Computed values

When Cu2GaBTe2Se2 [C2] is calculated with DFT-PBEsol, the theoretical electronic band gap is 0.58 eV.
We ran PET-MAD-S 1.6 (machine-learned potential) on Cd3Mg4S6Se [No. 160] and found that its shear modulus (VRH average) is 18.02 GPa, its E_VRH is 48.93 GPa, its elastic modulus C11 is 87.28 GPa, its elastic modulus C12 is 45.16 GPa, its elastic modulus C13 is 39.02 GPa and its elastic modulus C33 is 94.80 GPa.
We ran rVV10 on Ti3S2Se4 [P3m1] and found that its frequency of the lowest Γ-point optical mode (negative values denote imaginary frequencies) is 24.89 cm^-1.
We ran DFT-HSE06 on GaPOS3 [No. 1] (ε = +2.4% along [001], all other strain components zero) and found that its theoretical lowest direct bandgap is 4.233 eV.